First-principles data

r²SCAN predicts that TaRh2 (space group Cmmm) has a modulus of elasticity in shear of 111 GPa, a Young's modulus of 294 GPa, a Poisson's ratio ν of 0.32, a crystallographic density D_x of 14.4 g cm⁻³, a bulk modulus of 272 GPa and a universal elastic anisotropy index of 0.76.